Computed values

Task: estimate the AM05+SOC result for GePbSi3C4Sn in P1, No. 1 (remark: doubtful: it includes the strain energy of another functional's geometry).
Answer: excess enthalpy over a mechanical mixture of I-4 GeSi4C4Sn and I-4 GePb4C4Sn 18.43 meV/atom